{"compound": "C6H4Br2O2S", "space_group": "Pc", "system": "-2% biaxial strain in the (001) plane", "method": "PET-MAD-S 1.6+D3(BJ) (machine-learned potential)", "E_strain [meV per atom]": 0.637, "average in-plane stress (σxx + σyy)/2 (tensile > 0) [GPa]": -0.385}
{"compound": "Ti2PdNi3Al2", "space_group": "P3m1", "system": "+2% uniaxial strain along [1-100], other dimensions held", "method": "PET-OMAD-S (machine-learned potential)", "E_strain [meV per atom]": 3.978, "uniaxial stress (+ tensile, − compressive) [GPa]": 4.607}
{"compound": "wurtzite cadmium telluride", "space_group": "P63mc", "system": "+1.2% shear strain between [11-20] and [1-100]", "method": "vdW-DF3-opt2", "E_strain [meV per atom]": 0.186, "tangential stress [GPa]": 0.140}
{"compound": "Sr3GeO", "space_group": "Pnma", "system": "+1.5% biaxial strain in the (001) plane", "method": "CHGNet 0.3.0+D3(BJ) (machine-learned potential)", "E_strain [meV per atom]": 1.814, "average in-plane stress (σxx + σyy)/2 (tensile > 0) [GPa]": 0.809}